formula  symmetry  theory  result
lanthanum nickel carbide LaNiC  P4_2/mmc, tetragonal  r²SCAN  Vzz at the La nucleus -15.0 ×10²¹ V/m²; ηQ(La) 0.00; magnitude of e²qQ/h at the La site 74.7 MHz; highest ν_NQR(La) 16.0 MHz; Vzz at the Ni nucleus -4.89 ×10²¹ V/m²; ηQ(Ni) 0.41
La2YBi2  P4/mbm  r²SCAN+rVV10  Vzz at the Bi nucleus -5.38 ×10²¹ V/m²; ηQ(Bi) 0.19; magnitude of e²qQ/h at the Bi site 54.9 MHz; highest ν_NQR(Bi) 9.12 MHz
Li2VO(P2O7)  P21/c  r²SCAN+U  Vzz at the V nucleus 3.49 ×10²¹ V/m²; ηQ(V) 0.28; magnitude of e²qQ/h at the V site 4.39 MHz; highest ν_NQR(V) 0.933 MHz
WFe6Al5 intermetallic  Cmmm, orthorhombic  r²SCAN  Vzz at the W nucleus -5.68 ×10²¹ V/m²; ηQ(W) 0.94
rubidium palladium rhodium sulfide Rb2PdRh2S4  Fmmm, orthorhombic  r²SCAN  Vzz at the S nucleus 5.44 ×10²¹ V/m²; ηQ(S) 0.56; magnitude of e²qQ/h at the S site 9.13 MHz; highest ν_NQR(S) 4.80 MHz
Sr2CuSn3 intermetallic  Fmmm, orthorhombic  r²SCAN  Vzz at the Cu nucleus 2.72 ×10²¹ V/m²; ηQ(Cu) 0.07; magnitude of e²qQ/h at the Cu site 14.5 MHz; highest ν_NQR(Cu) 7.25 MHz
K2UW2O10  Pnma  r²SCAN  Vzz at the U nucleus 85.2 ×10²¹ V/m²; ηQ(U) 0.53; Vzz at the W nucleus -25.3 ×10²¹ V/m²; ηQ(W) 0.11
Cu2Au6In intermetallic  C2/m, monoclinic  r²SCAN  Vzz at the Cu nucleus 0.99 ×10²¹ V/m²; ηQ(Cu) 0.54; magnitude of e²qQ/h at the Cu site 5.25 MHz; highest ν_NQR(Cu) 2.75 MHz; Vzz at the In nucleus 4.61 ×10²¹ V/m²; ηQ(In) 0.99